DFT results

Ta2AsP (Imm2, no. 44) by PET-OMat-S (machine-learned potential) -> volume per atom 17 Å³/atom
hcp Ti by LDA -> lowest zone-center optical phonon frequency (negative if imaginary) 114.0 cm^-1